DFT results

compound & space group & functional & Mg-site V$_{zz}$ [×10²¹ V/m²] & (V$_{xx}$ − V$_{yy}$)/V$_{zz}$ at the Mg site & abs(C$_Q$) for Mg [MHz] & highest zero-field quadrupole resonance frequency of the Mg nuclei [MHz] & In-site V$_{zz}$ [×10²¹ V/m²] & (V$_{xx}$ − V$_{yy}$)/V$_{zz}$ at the In site \\
\hline
Ba$_3$MgIn intermetallic & Cmcm, orthorhombic & r2SCAN meta-GGA & -0.16 & 0.31 & 0.786 & 0.231 & 0.95 & 0.48 \\